[LAK on r2SCAN geometries] amorphous InGaZnO4 of low density (4.75 g/cm³), H atom (neighbours Zn at 1.68 Å (which has 3 O), In at 2.13 Å (5 O); nearest O at 2.69 and 3.08 Å) at an O vacancy holding one H (charge 0; as H on metal; the missing O was bonded to 2 In and 1 Zn; nearest metals In at 2.1 Å, Zn at 2.2 Å, In at 2.4 Å, Ga at 3.1 Å and Ga at 3.8 Å) (remark: a learned potential made the glass; it may ionize in a larger cell; this form is never the stable one in HSE06): s-projected atomic spin population (PAW sphere) = 0.015 electrons